Calculated properties

At the r²SCAN level, the (021) surface of Ta8Nb3W2 (P-1) shows a surface energy per unit area of 2.62 J/m^2. At the r²SCAN, harmonic level, ScPt7 (Fm-3m) shows a min. optical phonon freq. at Γ (DFT-r2SCAN, neg. if imag.) of 82 1/cm, a highest Γ-point phonon frequency without LO-TO splitting (r2SCAN) of 218 1/cm, a lowest r2SCAN vibrational frequency among modes that double the unit cell (negative for an imaginary mode) of 55 1/cm, a softest unstable phonon frequency calculated with the r2SCAN functional (negative, or 0 if there is none) of 0 1/cm, a max. phonon freq. (r2SCAN) of 240 1/cm and a mean vibrational frequency from the r²SCAN functional of 127 1/cm. According to r²SCAN+rVV10, Pt3In2Sb (platinum indium antimonide) (Cmcm, No. 63) (remark: 42% if the elements aren't told apart) has a dominant facet family's share of the equilibrium crystal shape (ECS) area of 30 %. According to r²SCAN, the (101) facet of W2Si (tungsten silicide) (I4/mcm, No. 140) has an E_vac − EF of 4.32 eV. At the HSE level, BaSi2O2N2 (Pbcn, No. 60) shows a calculated Eg of 4.44 eV. Measurements on BaSi2O2N2 (phase not stated) find a band gap of 6.6 eV. According to r²SCAN, Sr12Lu23BiO48 (strontium lutetium bismuth oxide) (Cm, No. 8) has a volume of 14.2 Å³ per atom. According to r²SCAN, NaAg7P8O28 (C2, No. 5) has a net magnetization of 0.00 μB per atom. At the r²SCAN+rVV10 level, AgCd2InSe4 (silver cadmium indium selenide) (I-42m, No. 121) shows an incompressibility of 54 GPa. At the r²SCAN level, the (110) facet of Gd6Zn23 intermetallic (Fm-3m, No. 225) (slab: large) shows an E_ads(Cl) from r2SCAN of -3.31 eV, an E_ads of OH (r2SCAN) of -2.60 eV and an atomic chlorine adsorption energy minus OH adsorption energy from the r²SCAN meta-GGA of -0.714 eV. At the r²SCANh level, Sc7GaAl24N32 (scandium gallium aluminum nitride) (Cmm2, No. 35) shows a calculated Eg of 4.17 eV. According to r²SCAN, Ta3Nb2Ge4 (P21/c) has a volume of 16.9 Å³ per atom. According to r²SCANh, Zn7Be8IrS16 (P1) has a mass per unit volume of 3.76 g/cm^3 and a formation energy ΔEcp relative to the most competing phases of 131 meV per atom.